Computed values

Formula, Space group, Case, Theory, Remark, Ionization energy [eV]
ZrTiI4, -, "neutral missing I atom (V_I) (site 2 of 4) in a sheet, 36-atom cell", HSE06 hybrid DFT, -, 4.35
Sc4STe5, No. 12, "(010) slab, 7.8 Å film", r2SCAN meta-GGA, -, 4.91
Na2PtS2, No. 71, "(010) slab, 13.2 Å film", mTASK, -, 4.70
W2SeTe3, No. 10, "two-dimensional structure, 1 layer", r2SCAN meta-GGA, doubtful, 5.06
Ba3RhC3N3, P63/m, "(0001) surface, 11.5 Å film", vdW-DF-cx, -, 1.18
YMoN3, No. 11, "(010) slab, 5.4 Å film", TASK, -, 3.90
Na2PdH4, No. 139, "(100) slab, 13.1 Å film", DFT-LDA, -, 5.90
MgPb4Se5, C2/m, "(100) surface, 18.3 Å film", HISS+SOC, -, 4.87
Hf2N2Se, No. 71, "(100) slab, 7.1 Å film", HLE16, -, 5.08
magnesium tin nitride, No. 122, "(110) slab, 6.8 Å film", TPSS, -, 5.08
In2B2PAs3, No. 8, "(010) slab, 9.3 Å film", SCAN+rVV10, -, 4.54
wurtzite magnesium sulphide, -, "(11-20) slab, 10.1 Å film", r2SCAN meta-GGA, -, 6.68